crystal & space group & method & ρλ product along the least favorable axis [×10⁻¹⁶ Ω m²] \\
\hline
Mg6InSn & P4/mmm & DFT (r2SCAN) & 12.2 \\
Ho3Cu4Ge4 & Immm & DFT (r2SCAN) & 46.8 \\
Ca$_3$NiPd & No. 11 & DFT (r2SCAN) & 35.8 \\
MgIn5Sn & P4/mmm & DFT (r2SCAN) & 11.0 \\